Na5 O4 P1 Te1 (space group P4/nmm, #129) by DFT (PBEsol) → isotropic shear modulus μ (Hill approximation) 16.50 GPa, Hill Young's modulus E$_{H}$ 42.66 GPa, second-order elastic constant C$_{11}$ 52.60 GPa, second-order elastic constant C$_{12}$ 29.46 GPa, second-order elastic constant C$_{13}$ 25.89 GPa
Lu2SiSe (space group R-3m) by DFT (PBEsol) → E$_{form}$ -1.2 eV/atom
NaCaLaBr$_{6}$ (sodium calcium lanthanum bromide) (space group P3, #143) by vdW-DF2 (remark: doubtful) → orientationally averaged effective hole mass (harmonic average) 2.572 m0
Ne (space group Fm-3m) by DFT-LDA → isotropic shear modulus μ (Hill approximation) 3.63 GPa, Hill Young's modulus E$_{H}$ 9.60 GPa, second-order elastic constant C$_{11}$ 11.73 GPa, second-order elastic constant C$_{12}$ 7.59 GPa, second-order elastic constant C$_{44}$ 5.28 GPa
La6In2C (space group Fm-3m), at 6 GPa by r2SCAN meta-GGA → lattice parameter a 9.905 Å, theoretical density 7.348 g/cm^3, mean nearest-neighbor separation 2.707 Å, distance from carbon to the closest atom in its first coordination shell 2.480 Å, longest C bond length in the first coordination shell 2.480 Å, volume change -12.23 %
C$_{6}$H$_{6}$S$_{6}$ (space group P2$_{1}$/c, #14), 1.5 GPa by r2SCAN meta-GGA → orientationally averaged effective hole mass (harmonic average) 4.146 m0
Ti2Cr (space group I4/mmm) by SCAN → N(E) within ~0.2 eV of E$_{F}$ 1.549 states/eV per atom, mean magnitude of the group velocity on the Fermi surface 2.553 10⁵ m/s
B2 N1 Sb1, sheet by DFT (PBEsol) → wavenumber of the lowest-lying optical phonon at the Brillouin zone centre (negative if imaginary) 116.2 cm^-1
CoAgSb$_{6}$ (cobalt silver antimonide) (space group R$\bar{3}$, #148) by r2SCAN meta-GGA (remark: doubtful: the cell is unstable against strain in DFT) → second-order elastic constant C$_{11}$ 6.88 GPa, second-order elastic constant C$_{12}$ 144.2 GPa, second-order elastic constant C$_{13}$ 48.12 GPa, second-order elastic constant C$_{33}$ 85.54 GPa, second-order elastic constant C$_{44}$ 16.80 GPa
Au1 Cu1 F2 Pb2 S2 (space group P$\bar{4}$m2, #115) by DFT (PBEsol) → electron effective mass m* 0.34 m0
Pd$_{4}$Cu$_{5}$ intermetallic (space group C2/m, #12) by DFT (PBEsol) → E$_{form}$ -0.1 eV/atom
lead(II) selenide (PbSe) (space group Cmcm, #63) by r²SCAN+rVV10 → E$_{form}$ -0.6 eV/atom; vs lab value: PbSe (Fm-3m): formation enthalpy -0.533 eV/atom (298 K)
copper(I) dicyanamide (CuC$_{2}$N$_{3}$) (space group Pnma, #62), under biaxial strain of +2% in the (001) plane by r2SCAN meta-GGA → theoretical band gap E$_{g}$ 3.0 eV
double perovskite Ba$_{2}$MnReO$_{6}$ by PBE+U → largest local spin magnetic moment μ$_{spin}$ 4.560 μB
C3 Si2 Zr5 (space group R$\bar{3}$m, #166), using the Zr$_{5}$Ga$_{2}$C$_{3}$ cell parameters by r2SCAN meta-GGA → isotropic shear modulus μ (Hill approximation) 100.9 GPa, Hill Young's modulus E$_{H}$ 243.2 GPa, second-order elastic constant C$_{11}$ 278.4 GPa, second-order elastic constant C$_{12}$ 65.95 GPa, second-order elastic constant C$_{13}$ 74.82 GPa, second-order elastic constant C$_{33}$ 249.3 GPa
HfSn$_{2}$Te$_{6}$ (hafnium tin telluride), sheet by DFT (PBEsol) → work function 5.1 eV
LaLiCdAs$_{2}$ (lanthanum lithium cadmium arsenide) (space group P3m1, #156) by SCAN → orientationally averaged effective hole mass (harmonic average) 0.251 m0
LaCrC$_{2}$ (lanthanum chromium carbide) (space group Amm2, #38), 8 GPa by HSE06 hybrid DFT → theoretical band gap E$_{g}$ 0.0 eV
TaCoGe$_{2}$ (tantalum cobalt germanide) (space group P4/nmm, #129) by HSE06 hybrid DFT → theoretical band gap E$_{g}$ 0.0 eV
MoP2 (space group Cmc21), -0.75% uniaxial strain along [100] by vdW-DF-cx → N(E) within ~0.2 eV of E$_{F}$ 0.163 states/eV per atom
CaTaNbCo$_{3}$ intermetallic (space group I4/mmm, #139) by DFT (PBEsol) → N(E) within ~0.4 eV of E$_{F}$ 0.958 states/eV per atom, spin polarisation near the Fermi level 7.15 %, isotropic shear modulus μ (Hill approximation) 48.02 GPa, Hill Young's modulus E$_{H}$ 128.2 GPa, second-order elastic constant C$_{11}$ 231.7 GPa, second-order elastic constant C$_{12}$ 89.10 GPa
Fe$_{2}$MnNiGe$_{8}$ (iron manganese nickel germanide) (space group Immm, #71) by r2SCAN meta-GGA (remark: doubtful) → E$_{form}$ 0.2 eV/atom
Zr2Te (space group Cmcm) by r2SCAN meta-GGA (remark: doubtful: it includes the strain energy of another functional's geometry) → E$_{form}$ -0.6 eV/atom
Fe$_{2}$MnNi intermetallic (space group Fm$\bar{3}$m, #225) by MS-PBEl → N(E) within ~0.2 eV of E$_{F}$ 1.166 states/eV per atom, mean magnitude of the group velocity on the Fermi surface 1.777 10⁵ m/s, spin polarisation near the Fermi level -7.44 %, largest local spin magnetic moment μ$_{spin}$ 2.748 μB